Simulation summary

formula; space group; case; observed; functional; remark; result
N7Ti3Zr4; C2/m; -; -; LDA; -; density of states within about 0.4 eV of the Fermi level 0.365 states/eV per atom
Rb5CuSe3; P-62m; +2% biaxial strain in the (11-20) plane; -; PBEsol; doubtful; hole mass (harmonic mean over directions) 2.735 m_e
MoNi; P4/mmm; -; -; PBEsol; -; volume 12.7 Å³ per atom
MoO6Re; Pmm2; -3% uniaxial strain parallel to [010]; -; PBEsol; doubtful; energy relative to the unstrained cell 20.57 meV/atom
HfZrN2; P4/mmm; +2% uniaxial strain along [100], other dimensions held; -; r²SCAN; without LO-TO splitting; highest zone-center phonon 508 cm⁻¹
InAsAl2P4; P3m1; -; -; PET-MAD-S 1.6 (machine-learned potential); -; volume 22.2 Å³ per atom
gallium(II) selenide; -; two-dimensional (2D) nanosheet; -; HSE06@PBE; -; electron affinity 3.36 eV
Co4GaGe3; R3; -1% (11-20) biaxial strain; -; PBEsol; -; calculated band gap 0.00 eV
Mg4NaSc; F-43m; +1.2% uniaxial strain parallel to [111]; -; PBEsol; -; volume 24.9 Å³ per atom
MoRu3Si3Ta2; Amm2; -; -; PBEsol; -; formation energy -0.59 eV per atom
Ga4As3P; P-43m; -; GaP0.25As0.75 (alloy, F-43m): electron mass = 0.15 m_e (5.7e+18 carriers per cm³, 300 K, n-type, reflectivity and Faraday rotation); PBE; -; electron effective mass 0.03 electron masses
rock-salt indium(III) nitride; Fm-3m; -0.75% (001) biaxial strain; -; RPBE; -; lowest optical phonon at the zone centre (negative if imaginary) 200.5 cm⁻¹
Ga3N2P; P3m1; -; -; PBE+SOC; -; density of states within about 0.4 eV of the Fermi level 0.050 states/eV per atom
GeSSe; -; two-dimensional (2D) nanosheet, lattice parameters set to SnSSe values; -; PBEsol; -; "mean distance to the nearest neighbour 2.543 Å; height between the outermost atoms 2.758 Å; mean distance from the Ge site to its 6 nearest neighbours 2.555 Å"
ordered ZnSe0.8Te0.2; I-4m2; -; -; LDA; -; volume 22.5 Å³ per atom
BGa2P4Sc; Pm; at 4 GPa; -; RPBE; -; electron effective mass 0.52 electron masses
CNNbTa; P4/mmm; -; -; revPBE; doubtful: it includes the strain energy of another functional's geometry; formation energy -0.81 eV per atom
NbO4V; I41md; -4.5% uniaxial strain parallel to [001]; -; vdW-DF-cx; -; calculated band gap 0.00 eV
MoReSe4; P-3m1; -; -; LDA (VWN); -; density of states within about 0.4 eV of the Fermi level 0.464 states/eV per atom
zinc telluride; F-43m; -1.5% (001) biaxial strain; -; PBE; -; "energy relative to the unstrained cell 3.261 meV/atom; mean in-plane stress, positive in tension -0.954 GPa"
OsTe2; Pa-3; -; -; LAK; -; formation energy -0.08 eV per atom
Nb2W2S7Se; Pm; -3.6% uniaxial strain along [100]; -; GFN1-xTB (tight binding); doubtful: this method may have relaxed the cell to another structure than the given one; "density of states within about 0.4 eV of the Fermi level 0.521 states/eV per atom; energy relative to the unstrained cell 9.544 meV/atom; uniaxial stress, positive in tension -5.418 GPa"
tin(IV) selenide; -; two-dimensional (2D) nanosheet, ε_biax = +1.5% in plane; -; PET-OMAD-S (machine-learned potential); -; "energy relative to the unstrained cell 4.256 meV/atom; mean in-plane stress, positive in tension 1.050 N/m"
BaS; P63/mmc; +1.6% uniaxial strain along [1-100]; -; PBE+D3; -; lowest optical phonon at the zone centre (negative if imaginary) 47.85 cm⁻¹
C4Fe3Ru; R3; -1.5% (11-20) biaxial strain; -; PET-OMAD-S (machine-learned potential); -; volume 8.4 Å³ per atom
AgBr4In; P3m1; -; -; LDA; -; density of states within about 0.2 eV of the Fermi level 0.733 states/eV per atom
ordered PtGe0.5Si0.5; P21/m; -; -; PET-OMat-S (machine-learned potential); -; "shear modulus (Hill average) 50.18 GPa; Young's modulus (Hill average) 135.8 GPa"
Cd2Se3TeZn2; Pmm2; -; -; PET-MAD-S 1.6 (machine-learned potential); -; formation energy -0.74 eV per atom
Co2RhRu; P3m1; -; -; PBEsol; -; volume 12.1 Å³ per atom
Co3Ni3Pt2; P4mm; -; -; rev-vdW-DF2; -; magnetic moment 0.99 μB per atom
TiCoNiSi6; I4mm; +1.5% uniaxial strain along [100]; -; PBE; -; "energy relative to the unstrained cell 1.232 meV/atom; uniaxial stress, positive in tension 2.061 GPa"
As3In7NP3; Imm2; +0.75% (001) biaxial strain; -; PBEsol; -; "lattice constant a 4.175 Å; lattice constant b 4.178 Å; lattice constant c 40.07 Å; density 5.395 g/cm³; mean distance to the nearest neighbour 2.511 Å; shortest distance from As to its first shell of neighbours 2.602 Å"